First-principles data

| Crystal | Symmetry | Case | experiment | Theory | Computed Eg [eV] |
|---|---|---|---|---|---|
| UHg2 | P6/mmm | (11-20) surface, 5.1 Å film | - | HSE06 | 0.0 |
| WNi2 | Immm | (110) surface, 10.6 Å film | - | HISS | 0.0 |
| orthorhombic CoSe2 | Pnnm | (010) surface, 11.4 Å film | bulk CoSe2 (pyrite, Pa-3): band gap 0 eV (a metal, no gap) | r²SCAN | 0.0 |
| orthorhombic Sn₂PdLa | Cmcm | (100) face, thickness t = 11.2 Å | - | HSE06 | 0.0 |
| trigonal ordered Rb₀.₅K₂.₅As | P3m1 | (112̄0) face, thickness t = 14.4 Å | - | HSEsol | 0.3 |
| orthorhombic ordered Na₀.₈Li₀.₂I | Immm | (100) face, thickness t = 4.4 Å | - | GGA-PBEsol | 3.6 |
| monoclinic Sc₆Sb₅Te | C2/m | (010) face, thickness t = 12.3 Å | - | HSE06 | 0.0 |
| tetragonal ordered TlBr₀.₈I₀.₂ | I4/mmm | (110) face, thickness t = 10.0 Å | - | HSE06 | 3.0 |
| Pt₂YCa | - | (110)-oriented film, thickness: approx. 10 Å, indexing: ordered cell | - | HSE06 | 0.0 |
| Cs2TiF4Cl2 | C2/m | - | - | HSE06 | 5.0 |
| trigonal ThNa₂F₆ | P321 | (101̄0) face, thickness t = 10.4 Å | - | HISS | 9.6 |
| CdZn3Se2Te2 | P3m1 | (11-20) surface, 4.2 Å film | - | r2SCAN+D3(BJ)-ATM | 3.0 |
| tetragonal ordered GaP₀.₅Sb₀.₅ | I4̄2d | (110) face, thickness t = 16.3 Å | - | HISS | 1.6 |
| orthorhombic PdSr₃Ba₂ | Immm | - | - | r2SCAN+rVV10 | 0.0 |
| hexagonal ordered AgBr₀.₅I₀.₅ | P6₃mc | 2D sheet, thickness 1 layer | - | LDA | 1.5 |
| tetragonal ZnK₃H₅ | I4/mcm | - | - | PBEsol+D3 | 3.5 |